First-principles data

cubic Y4RuGa12 (space group Im-3m) | r2SCAN | formation energy per atom -0.61 eV/atom
Ti2MnCu (space group Fm-3m), (100) surface, no spin | r2SCAN | γ_surf 2.65 J/m^2